First-principles data

Q: What does DFT-HSE06 give for the Sc2W2C3(001) surface (C2/m, monoclinic) (15.5 Å film) (remark: doubtful: it includes the strain energy of another functional's geometry)?
A: The surface energy is 2.4 J/m2.

Task: estimate the DFT-HSE06 result for the LaAuGe(11-20) surface (P-6m2, hexagonal) (11.0 Å film) (remark: doubtful: it includes the strain energy of another functional's geometry).
Answer: surface energy 1.2 J/m2

Task: estimate the DFT-r2SCAN result for the CaWO4(100) surface (I41/amd, tetragonal) (7.4 Å film).
Answer: surface energy 0.4 J/m2

Q: What does PET-MAD-S 1.6 (machine-learned potential) give for the (110) surface of LaYAg2 (Fm-3m) (10.4 Å film)?
A: The surface energy is 0.9 J/m2.

Q: What does DFT (LDA) give for the (11-20) surface of ZnNbF6 (P312) (12.5 Å film) (remark: doubtful: it includes the strain energy of another functional's geometry)?
A: The surface energy is 1.1 J/m2.

Task: estimate the DFT-PBEsol result for the (110) surface of PaO2 (Fm-3m) (9.5 Å film).
Answer: surface energy 1.5 J/m2

Q: What does r2SCAN+SOC give for the Ba2GeNAs(010) surface (P21/m, monoclinic) (8.4 Å film) (remark: doubtful: it includes the strain energy of another functional's geometry)?
A: The surface energy is 0.4 J/m2.

Task: estimate the DFT-r2SCAN result for the LaSnSbO6(11-20) surface (P312, trigonal) (10.7 Å film).
Answer: surface energy 1.4 J/m2

Task: estimate the optB88-vdW result for the TaMoN(010) surface (Cm, monoclinic) (4.4 Å film) (remark: doubtful: it includes the strain energy of another functional's geometry).
Answer: surface energy 2.7 J/m2

Q: What does r2SCAN+D3(BJ)-ATM give for the In4AlP3Sb2(100) surface (I-4m2, tetragonal) (8.6 Å film)?
A: The surface energy is 0.7 J/m2.

Q: What does r2SCAN+SOC give for the CaZnAsH(11-20) surface (R-3m, rhombohedral) (4.1 Å film) (remark: doubtful: it includes the strain energy of another functional's geometry)?
A: The surface energy is 0.6 J/m2.

Q: What does DFT-r2SCAN give for the SrAl(11-20) surface (R-3m, rhombohedral) (11.2 Å film)?
A: The surface energy is 0.7 J/m2.

Q: What does PET-OMat-S (machine-learned potential) give for the (110) surface of Mn5FeCo4 (P4/mmm) (5.9 Å film)?
A: The surface energy is 2.4 J/m2.

Task: estimate the AM05 result for the NaCuBrI(11-20) surface (P3m1, trigonal) (6.5 Å film).
Answer: surface energy 0.0 J/m2

Q: What does DFT (LDA) give for the HgZn2S2Se(11-20) surface (R3m, rhombohedral) (3.9 Å film) (remark: doubtful: it includes the strain energy of another functional's geometry)?
A: The surface energy is 0.4 J/m2.

Q: What does DFT-r2SCAN give for the HgAsP(11-20) surface (R3m, rhombohedral) (5.2 Å film)?
A: The surface energy is 0.3 J/m2.

Q: What does vdW-DF2 give for the YPdGa2(010) surface (Cmcm, orthorhombic) (15.0 Å film) (remark: doubtful: it includes the strain energy of another functional's geometry)?
A: The surface energy is 0.9 J/m2.

Task: estimate the DFT-HSE06 result for the (0001) surface of hexagonal LaH3O3 (P63/m) (5.7 Å film).
Answer: surface energy 0.6 J/m2

Task: estimate the DFT-r2SCAN result for the ZrMoO4(110) surface (I41/amd, tetragonal) (7.0 Å film) (remark: doubtful: two programs disagree under PBEsol).
Answer: surface energy 1.5 J/m2

Q: What does vdW-DF-cx give for the PdCu2Al(110) surface (F-43m, cubic) (6.3 Å film) (remark: doubtful: it includes the strain energy of another functional's geometry)?
A: The surface energy is 1.9 J/m2.

Q: What does EAM (force field) give for the (010) surface of TiAl (Pmma) (5.8 Å film)?
A: The surface energy is 1.1 J/m2.

Q: What does DFT-PBEsol give for the Sc3Rh2In3(10-10) surface (P-62m, hexagonal) (6.4 Å film)?
A: The surface energy is 1.6 J/m2.

Task: estimate the DFT-PBEsol result for the LiTaRuSi(110) surface (F-43m, cubic) (10.6 Å film).
Answer: surface energy 2.4 J/m2

Q: What does DFT-r2SCAN give for the Ti3MoPt(001) surface (Cmcm, orthorhombic) (6.6 Å film)?
A: The surface energy is 2.3 J/m2.